Computed values

Compound; Space group; Case; Functional; Remark; Result
KLiYF₅; P2₁/c; Va_F defect, site 4e at 0.04 0.51 0.82; r2SCAN with HSE06 band edges; -; "no. of unpaired e⁻ (charge +1) 0.00; no. of unpaired e⁻ (charge 0) 1; no. of unpaired e⁻ (charge -1) 0.00"
cubic BaF2; Fm-3m; Sc on Ba's site; r2SCAN with HSE06 band edges; further charges may be stable; "no. of unpaired e⁻ (charge +1) 0.00; no. of unpaired e⁻ (charge 0) 1; no. of unpaired e⁻ (charge -1) 0.00; no. of unpaired e⁻ (charge -2) 1"
AgMg₂AlTe₄; I4̄2m; Va_Te defect; r2SCAN+rVV10 with HSE06 band edges; -; "no. of unpaired e⁻ (charge +2) 0.00; no. of unpaired e⁻ (charge 0) 0.00; no. of unpaired e⁻ (charge -1) 1; no. of unpaired e⁻ (charge -2) 0.00"
Ga3Al2P3S3; Pmm2; Eu on Ga's site, site 2h at 0.5 0.17 0.49; r2SCAN with HSE06 band edges; -; "no. of unpaired e⁻ (charge 0) 6; no. of unpaired e⁻ (charge -1) 7"
Zn₇P₁₀; Fdd2; Ge_P defect, site 16b at 0.05 0.37 0.6; r2SCAN with HSE06 band edges; -; "no. of unpaired e⁻ (charge +1) 0.00; no. of unpaired e⁻ (charge 0) 1; no. of unpaired e⁻ (charge -1) 0.00"
triclinic WO₃; P1̄; Sb_W defect, site 2i at 0.25 0.53 0.72; r2SCAN with HSE06 band edges; -; "no. of unpaired e⁻ (charge +2) 1; no. of unpaired e⁻ (charge +1) 0.00; no. of unpaired e⁻ (charge 0) 1; no. of unpaired e⁻ (charge -1) 0.00"
CdGeAsP; Cc; Ni on Ge's site; r2SCAN with HSE06 band edges; -; "no. of unpaired e⁻ (charge 0) 2; no. of unpaired e⁻ (charge -1) 3; no. of unpaired e⁻ (charge -2) 2"
ZnMoTeO₆; P2₁2₁2; Fe_Zn defect; r2SCAN+rVV10 with HSE06 band edges; -; "no. of unpaired e⁻ (charge +3) 3; no. of unpaired e⁻ (charge +2) 4; no. of unpaired e⁻ (charge +1) 5; no. of unpaired e⁻ (charge 0) 4"
Ba₂CaTe₃; P3̄m1; N_Te defect, site 2d at 1/3 2/3 0.86; r2SCAN+rVV10 with HSE06 band edges; -; "no. of unpaired e⁻ (charge +2) 1; no. of unpaired e⁻ (charge +1) 0.00; no. of unpaired e⁻ (charge 0) 1; no. of unpaired e⁻ (charge -1) 0.00"
Rb₂(OH)Br; P2₁/m; Va_Rb defect, site 2e at 0.21 0.25 0.38; r2SCAN+rVV10 with HSE06 band edges; further charges may be stable; "no. of unpaired e⁻ (charge 0) 1; no. of unpaired e⁻ (charge -1) 0.00"
MgZn₃Se₄; P4̄3m; Va_Zn defect; r2SCAN with HSE06 band edges; -; "no. of unpaired e⁻ (charge -1) 1; no. of unpaired e⁻ (charge -2) 0.00"
delafossite YCuO2; R-3m; Mg on Y's site; r2SCAN with HSE06 band edges; further charges may be stable; "no. of unpaired e⁻ (charge 0) 1; no. of unpaired e⁻ (charge -1) 0.00"